Formula & Symmetry & Method & Energy of formation [eV/atom] \\
\hline
AuAgSn$_2$ & No. 156 & PBE & -0.09 \\
ordered AlP$_{0.5}$As$_{0.5}$ & No. 160 & LDA & -0.53 \\